Ru_3 on TiN(111) whose next N layer is fully replaced by NH, no chemical reaction with the support
functional: RPBE
remark: the same calculation in r2SCAN+rVV10 missed its lab check; rests on an intact structure that is metastable against reacting with the surface; its magnetic state differs between methods; an idealized termination; the flat form isn't level
energy of the heaped or upright form less the flat-lying form: -1.15 eV

Ta_4 on clean α-Al₂O₃(0001), no chemical reaction with the support
functional: rev-vdW-DF2
remark: the same calculation in r2SCAN+rVV10 missed its lab check; the flat form isn't level
energy of the heaped or upright form less the flat-lying form: 0.56 eV

a 4-atom Cu cluster on α-cristobalite SiO2(101) with 4.9 Cl per nm², unreacted with the surface
functional: HSE06+D3(BJ)//r2SCAN+rVV10
remark: the same calculation in r2SCAN+rVV10 missed its lab check; rests on an intact structure that is metastable against reacting with the surface; the flat form isn't level
energy of the heaped or upright form less the flat-lying form: 0.17 eV

adsorbed copper cluster of 6 atoms on single-layer MoS₂, no chemical reaction with the support
functional: HSE06+D3(BJ)//r2SCAN+rVV10
remark: the same calculation in r2SCAN+rVV10 missed its lab check
energy of the heaped or upright form less the flat-lying form: -0.19 eV